Computed values

The reaction O-SiH(NMe2)2* + N2O → O-Si(NMe2)2(OH)* + N2 (oxidant's insertion; following O-H* + SiH(NMe2)3 → O-SiH(NMe2)2* + HNMe2; the grafted Si is bonded to one O of the surface) on α-cristobalite SiO₂(101) with single silanols (one OH per surface Si) at 4.9 per nm² (in-plane supercell area 1.63 nm²) was studied in rev-vdW-DF2//r²SCAN+rVV10 (remark: not checked against measurements), where its activation barrier relative to the adsorbed state equals 1.91 eV, its apparent activation energy (TS relative to the separated reactants) equals 1.62 eV, its reverse barrier from the adsorbed products equals 5.41 eV and its energetic span δE, max(Ej − Ei) with state j after state i, desorption included equals 1.91 eV. Within HSE06-D3(BJ)//r²SCAN+rVV10, the ligand transfer F* + HCl → Cl* + HF, which hands Cl to a top In atom (originally bonded to 6 F) on InF₃(01-12) (1.17 nm² slab cell) (remark: r2SCAN+rVV10 missed its lab check on barriers) is found to have an activation barrier relative to the adsorbed state of 0.05 eV, an energy of the transition state relative to the isolated reactants of -0.24 eV, a reverse barrier from the adsorbed products of 0.81 eV and a highest overall barrier between any state and a later state, with the desorption step counted of 0.61 eV. The reaction H* + H* → H2(g) (recombinative desorption) at neighbouring atoms of two dimers in one row (Si-H and Si-H) on Si(001)-2×1:H with one C substituent at the partner site of the first atom's dimer (in-plane supercell area 2.36 nm²) was studied in HSE06-D3(BJ)//r²SCAN+rVV10 (remark: r2SCAN+rVV10 missed its lab check on barriers), where its activation energy barrier (Ea) equals 2.40 eV, its reverse barrier from the adsorbed products equals 0.05 eV and its energetic span δE, max(Ej − Ei) with state j after state i, desorption included equals 2.43 eV. Within rev-vdW-DF2//r²SCAN+rVV10, the reaction SiH2Cl2(g) → SiH2Cl* + Cl* (dissociative adsorption) at the two atoms of one dimer (bare Si and bare Si) on otherwise hydrogen-terminated silicon (001)-(2×1) with one germanium atom in the nearest equivalent top site not bonded to the reaction site (in-plane supercell area 2.36 nm²) (remark: r2SCAN+rVV10 missed its lab check on barriers) is found to have an activation barrier relative to the adsorbed state of 0.08 eV, an apparent activation energy (TS relative to the separated reactants) of -0.32 eV, a reverse barrier height Eb,rev of 1.86 eV and an overall energy barrier (largest rise from any state to a later one) of 0.08 eV. Within r²SCAN+rVV10, the reaction O-H* + SiMe2(NMe2)2 → O-SiMe2(NMe2)* + HNMe2 (SiMe2(NMe2)2 = bis(dimethylamino)dimethylsilane) on amorphous TiO₂ film surface with an areal OH density of 4.1/nm² (in-plane cell area 1.46 nm²) (remark: this method missed its lab check on barriers; one patch of a glass that a learned potential made; the saddle may be that of another motion) is found to have an activation energy from the adsorbed state of 0.35 eV and an apparent barrier (transition state vs. separated reactants) of -1.03 eV. Within r²SCAN+rVV10, the ligand transfer F* + SiCl4 → Cl* + SiFCl3, which hands Cl to a top Zr atom (originally bonded to 6 F) on β-ZrF₄(100) slab (1.54 nm² slab cell) (remark: this method missed its lab check on barriers) is found to have an activation barrier relative to the adsorbed state of 0.84 eV, an energy of the transition state relative to the isolated reactants of 0.28 eV, a reverse barrier from the adsorbed products of 1.00 eV and a highest overall barrier between any state and a later state, with the desorption step counted of 0.84 eV. Within HSE06-D3(BJ)//r²SCAN+rVV10, the etch step (*Si)GeHF2 + HF(g) + H2O(g) → *SiH + GeHF3(g) + H2O(g) (HF breaking the last Ge-Si back bond, with H2O as the proton's relay) on hydrogen-terminated silicon (111) with one Si-H bond per top-layer atom (A_cell = 1.15 nm²) (remark: r2SCAN+rVV10 missed its lab check on barriers) is found to have an activation barrier relative to the adsorbed reactants of 1.96 eV, an E(TS) − E(separated reactants) of 1.14 eV and a reverse barrier from the adsorbed products of 1.41 eV. The reaction Si-H* + HfCl4 → Si-HfCl3* + HCl on β-Si3N4(0001) with 6.0 Si-H and 6.0 NH per nm² (1.50 nm² cell) was studied in rev-vdW-DF2//r²SCAN+rVV10 (remark: r2SCAN+rVV10 missed its lab check on barriers), where its activation energy from the adsorbed state equals 2.18 eV and its apparent barrier (transition state vs. separated reactants) equals 1.61 eV. Within ωB97M-V//r²SCAN+rVV10, the reaction O-H* + O-Hf(NEtMe)3* → (O)2Hf(NEtMe)2* + HNEtMe (later ligand exchange; following O-H* + Hf(NEtMe)4 → O-Hf(NEtMe)3* + HNEtMe; the grafted Hf is bonded to two O of the surface) on hydroxylated m-HfO₂(-111) with 2.3 terminal and 2.3 bridging OH groups per nm² (in-plane supercell area 1.31 nm²) (remark: r2SCAN+rVV10 missed its lab check on barriers; a higher saddle may lie on the way) is found to have an activation energy barrier (Ea) of 1.28 eV, a reverse barrier from the adsorbed products of 0.55 eV and an energetic span δE, max(Ej − Ei) with state j after state i, desorption included of 1.75 eV. The reaction C4H10N* → C4H8 + NH2* at a full inhibitor layer of butylamine (bound by BuNH2 → C4H10N* + ½ H2; 5.9 per nm²) on pristine Mo(110) (in-plane cell area 1.54 nm²) was studied in RPBE//r²SCAN+rVV10 (remark: r2SCAN+rVV10 missed its lab check on layers' densities and losses; a lower path may exist), where its kinetic barrier equals 1.62 eV. Within rev-vdW-DF2//r²SCAN+rVV10, the reaction CHO2* + H* → H2 + CO2* at a full inhibitor layer of HCOOH (bound by HCOOH + OH* → CHO2* + H2O; 4.5 per nm²) on amorphous Al₂O₃ film surface with an areal OH density of 7.2/nm² (in-plane cell area 1.11 nm²) (remark: r2SCAN+rVV10 missed its lab check on layers' densities and losses; one patch of a glass that a learned potential made; the initial surface has a lower form; the slab has a lower form) is found to have a kinetic barrier of 1.79 eV. Within RPBE//r²SCAN+rVV10, the etch step PF3(g) → F (on 1 Ge) + PF2 (on 1 Ge) (PF3 breaking its P-F bond) on clean Ge(100)-p(2×2) with asymmetric dimers (A_cell = 1.28 nm²) (remark: not checked against measurements; a higher saddle may lie on the way) is found to have an activation barrier relative to the adsorbed reactants of 0.61 eV, an E(TS) − E(separated reactants) of 0.57 eV and a back-reaction barrier of 0.63 eV. Within optB88-vdW//r²SCAN+rVV10, the reaction RuO4 → RuO3* + O* on OH-covered Cu₂O(100) (5.6 bridging OH per nm²), a model for native Cu oxide (in-plane cell area 1.43 nm²) (remark: r2SCAN+rVV10 missed its lab check on barriers; a lower path may exist; a spin crossing wasn't calculated; a structure isn't fully relaxed; an electron probably moves on adsorption; its electronic state is in doubt) is found to have an activation energy from the adsorbed state of 1.11 eV.